| Formula | Functional | Interlayer distance at the interface [Å] |
|---|---|---|
| AgMg(110) on graphite-type C(0001) | r2SCAN+rVV10 | 3.80 |
| Pt(111) on β-gallia-type Ga₂O₃(010) | r2SCAN+rVV10 | 2.06 |